formula  system  functional  remark  formation energy with E_F at the electrode Fermi level, relative to O₂ molecules [eV]  scavenging reaction energy, this site's O to an inner N site of the electrode with the N pushed interface-ward or into the interface, negative if favorable [eV]  E_scav(O), this site → pre-existing V_N in the electrode (negative = exothermic) [eV]  reaction energy for moving this site's oxygen atom to the nearer interface (negative = exothermic) [eV]
oxygen vacancy in TiN(001)/monoclinic HfO₂(010)/TiN(001) capacitor stack with 3.7 nm⁻² of additional oxygen  7.0 Å from the electrode's outer plane at interface 1, in the monoclinic HfO2, at a site bonded to 4 Hf, 9.4×10¹³ per cm²  LAK  one site in one model; includes a wider rearrangement of the stack; a lone defect's would differ; not checked against measurements  6.50  7.76  2.31  4.22